Calculated properties

Q: What does DFT-r2SCAN give for the neutral point defect Va_La in Ir2Ta2La (#139) (simulation box of 25 atoms)?
A: The DOS within ~0.4 eV of EF is 0.602 states/eV per atom.